| Compound | Space group | System | Method | Remark | Result |
|---|---|---|---|---|---|
| MgO | - | Sc on the Mg site, charge 0, spin 1/2, about D4h symmetry, nucleus: Sc with 6 O at 2.14 to 2.21 Å, part of the defect and with the most spin | hybrid DFT (HSE06) | not checked against measurements | C_Q(⁴⁵Sc) -10.6 MHz; quadrupolar asymmetry parameter η_Q 0.00 |
| GaN | - | N self-interstitial paired with Sc on the Ga site, charge +2, spin 1/2, about Cs symmetry, nucleus: Sc with 6 N at 2.02 to 2.40 Å, part of the defect, 2.36 Å from the atom with the most spin | r2SCAN on HSE06 geometries | not checked against measurements | C_Q(⁴⁵Sc) -45.7 MHz |
| 4H-SiC | - | Sc on the Si site paired with Ga on the Si site, 4H polytype, charge -1, spin 1/2, on the hexagonal site of Si and the quasi-cubic site of Si, about Cs symmetry, nucleus: Sc with 4 C at 2.10 to 2.17 Å, part of the defect, 2.12 Å from the atom with the most spin | hybrid DFT (HSE06) | not checked against measurements | C_Q(⁴⁵Sc) 11.3 MHz; quadrupolar asymmetry parameter η_Q 0.80 |
| wurtzite AlN | P63mc | Sc on Al's site next to Y on Al's site, charge -1, spin 1/2, about C1 symmetry, nucleus: Sc with 4 N at 2.04 to 2.11 Å, part of the defect and with the most spin | hybrid DFT (HSE06) | not checked against measurements; the sign means little, as η is near 1 | C_Q(⁴⁵Sc) -16.7 MHz; quadrupolar asymmetry parameter η_Q 0.98 |